Computed values

Compound  Theory  Remark  Result
Al(111)/Bi2GeTe4(0001)  r2SCAN+rVV10  this method failed a lab check: work of separation  ideal work of separation 0.484 J/m^2
Cu3VSe4(110)/GaAs(110)  r2SCAN+rVV10  -  ideal work of separation 0.794 J/m^2; closest atomic contact across the interface 2.30 Å; interface dipole -0.234 eV
Ag(110)/cubic CdSe(110), lattice match 3  r2SCAN+rVV10  this method failed a lab check: work of separation  ideal work of separation 0.940 J/m^2
PtTe2(0001)/SrSiO3(11-1), lattice match 3  r2SCAN+rVV10  this method failed a lab check: work of separation  ideal work of separation 0.306 J/m^2
SrZn2P2(10-11)/CuGaS2(101)  r2SCAN+rVV10  -  ideal work of separation 0.685 J/m^2; closest atomic contact across the interface 2.24 Å; interface dipole -0.766 eV
hexagonal Co(0001)/Al5C3N(0001)  r2SCAN+rVV10  this method failed a lab check: work of separation  ideal work of separation 1.75 J/m^2
TiAl(001)/rhombohedral InSe(0001), lattice match 2  r2SCAN+rVV10  this method failed a lab check: work of separation  ideal work of separation 2.63 J/m^2
Ir(001) on LaAlO3(10−14) (rhombohedral perovskite type)  r2SCAN+rVV10  this method failed a lab check: a work of adhesion's change between two substrates  ideal work of separation 1.60 J/m^2; work of adhesion (capped at twice the metal surface energy) 1.60 J/m^2; contact angle 123 °
CaF2(110)/SrSb2O6(11-20)  r2SCAN+rVV10  -  ideal work of separation 0.903 J/m^2; closest atomic contact across the interface 2.00 Å; interface dipole -1.90 eV
TmTl(110)/LiAlSi(110)  r2SCAN+rVV10  this method failed a lab check: work of separation  ideal work of separation 1.54 J/m^2
Ca(100)/Ba3GeO(010)  r2SCAN+rVV10  this method failed a lab check: work of separation  ideal work of separation 0.859 J/m^2
Pt(111)/Pd2Si(0001), lattice match 2  r2SCAN+rVV10  -  ideal work of separation 3.59 J/m^2; closest atomic contact across the interface 2.34 Å; V_CPD 1.31 eV
Rh(001) on SrO-terminated SrTiO3(001) (cubic perovskite type)  r2SCAN+rVV10  this method failed a lab check: a work of adhesion's change between two substrates  ideal work of separation 1.22 J/m^2; work of adhesion (capped at twice the metal surface energy) 1.22 J/m^2; contact angle 127 °
MgF2(100)/ZnWO4(010)  r2SCAN+rVV10  -  ideal work of separation 0.387 J/m^2; closest atomic contact across the interface 2.09 Å; interface dipole 0.444 eV
NiAl(110) on TaN(10−10) (tungsten carbide structure)  r2SCAN+rVV10  -  ideal work of separation 1.75 J/m^2; work of adhesion (capped at twice the metal surface energy) 1.75 J/m^2; contact angle 97.1 °; equilibrium interface separation deq 1.89 Å
Pb(110)/PbSe(110)  r2SCAN+rVV10  this method failed a lab check: work of separation  ideal work of separation 0.593 J/m^2